Simulation summary

According to a collision-limit estimate on PBE0-D3(BJ), the gas-phase reaction V(iPr)Cl3 → VCl3 + iPr (remark: not checked against measurements) has a log10 of an upper bound on the high-pressure rate constant in s⁻¹ (200 °C) of 2.7, a log10 of an upper bound on the high-pressure rate constant in s⁻¹ (300 °C) of 5.6 and a log10 of an upper bound on the high-pressure rate constant in s⁻¹ (400 °C) of 7.6.
According to a collision-limit estimate on PBE0-D3(BJ), the gas-phase reaction VCl3(OSiMe3) → VCl3 + OSiMe3 (remark: not checked against measurements) has a log10 of an upper bound on the high-pressure rate constant in s⁻¹ (200 °C) of -22.2, a log10 of an upper bound on the high-pressure rate constant in s⁻¹ (300 °C) of -14.9 and a log10 of an upper bound on the high-pressure rate constant in s⁻¹ (400 °C) of -9.8.
According to a collision-limit estimate on PBE0-D3(BJ), the gas-phase reaction NiCl2(SMe2) → NiCl2 + Me2S (remark: not checked against measurements) has a log10 of an upper bound on the high-pressure rate constant in s⁻¹ (200 °C) of 4.5, a log10 of an upper bound on the high-pressure rate constant in s⁻¹ (300 °C) of 6.6 and a log10 of an upper bound on the high-pressure rate constant in s⁻¹ (400 °C) of 8.1.
At the a collision-limit estimate on r2SCAN-D4//PBE0-D3(BJ) level, the gas-phase reaction BCl2(NCO) → BCl2 + NCO (remark: not checked against measurements) shows a log10 of an upper bound on the high-pressure rate constant in s⁻¹ (200 °C) of -40.0, a log10 of an upper bound on the high-pressure rate constant in s⁻¹ (300 °C) of -29.8 and a log10 of an upper bound on the high-pressure rate constant in s⁻¹ (400 °C) of -22.6.
According to a collision-limit estimate on ωB97M(2)//PBE0-D3(BJ), the gas-phase reaction LaCp2F → LaCp2 + F (remark: not checked against measurements) has a log10 of an upper bound on the high-pressure rate constant in s⁻¹ (200 °C) of -55.7, a log10 of an upper bound on the high-pressure rate constant in s⁻¹ (300 °C) of -43.2 and a log10 of an upper bound on the high-pressure rate constant in s⁻¹ (400 °C) of -34.5.
At the a collision-limit estimate on PBE0-D3(BJ) level, the gas-phase reaction [Cu(NMe2)]2 → 2 Cu(NMe2) (remark: not checked against measurements) shows a log10 of an upper bound on the high-pressure rate constant in s⁻¹ (200 °C) of -6.6, a log10 of an upper bound on the high-pressure rate constant in s⁻¹ (300 °C) of -2.0 and a log10 of an upper bound on the high-pressure rate constant in s⁻¹ (400 °C) of 1.2.
According to a collision-limit estimate on r2SCAN-D4//PBE0-D3(BJ), the gas-phase reaction MoO2H2 → MoO2H + H (remark: not checked against measurements) has a log10 of an upper bound on the high-pressure rate constant in s⁻¹ (200 °C) of -15.6, a log10 of an upper bound on the high-pressure rate constant in s⁻¹ (300 °C) of -9.9 and a log10 of an upper bound on the high-pressure rate constant in s⁻¹ (400 °C) of -5.9.
At the a collision-limit estimate on r2SCAN-D4//PBE0-D3(BJ) level, the gas-phase reaction Sn(NEt2)4 → Sn(NEt2)3 + NEt2 (remark: not checked against measurements) shows a log10 of an upper bound on the high-pressure rate constant in s⁻¹ (200 °C) of 0.9, a log10 of an upper bound on the high-pressure rate constant in s⁻¹ (300 °C) of 4.5 and a log10 of an upper bound on the high-pressure rate constant in s⁻¹ (400 °C) of 6.9.
At the a collision-limit estimate on ωB97M-V//PBE0-D3(BJ) level, the gas-phase reaction ZnMe2(NHMe2) → ZnMe2 + HNMe2 (remark: not checked against measurements; at the collision or kT/h limit) shows a log10 of an upper bound on the high-pressure rate constant in s⁻¹ (300 °C) of 13.1.
At the a collision-limit estimate on PBE0-D3(BJ) level, the gas-phase reaction SnH2Me2 → SnHMe2 + H (remark: not checked against measurements) shows a log10 of an upper bound on the high-pressure rate constant in s⁻¹ (200 °C) of -16.9, a log10 of an upper bound on the high-pressure rate constant in s⁻¹ (300 °C) of -11.0 and a log10 of an upper bound on the high-pressure rate constant in s⁻¹ (400 °C) of -6.9.
At the a collision-limit estimate on ωB97M(2)//PBE0-D3(BJ) level, the gas-phase reaction AgH → Ag + H (remark: not checked against measurements) shows a log10 of an upper bound on the high-pressure rate constant in s⁻¹ (200 °C) of -9.8, a log10 of an upper bound on the high-pressure rate constant in s⁻¹ (300 °C) of -5.4 and a log10 of an upper bound on the high-pressure rate constant in s⁻¹ (400 °C) of -2.4.
According to a collision-limit estimate on r2SCAN-D4//PBE0-D3(BJ), the gas-phase reaction [InMe2(OMe)]2 → 2 InMe2(OMe) (remark: not checked against measurements) has a log10 of an upper bound on the high-pressure rate constant in s⁻¹ (200 °C) of -2.6, a log10 of an upper bound on the high-pressure rate constant in s⁻¹ (300 °C) of 1.3 and a log10 of an upper bound on the high-pressure rate constant in s⁻¹ (400 °C) of 4.0.